CdNiO2 in No. 166, neutral O_{i} defect, calculated in a cell of 32 atoms
functional: LDA
remark: doubtful
total spin magnetic moment of the cell: 0.102 Bohr magnetons
maximum spin magnetic moment on a single atom: 1.435 Bohr magnetons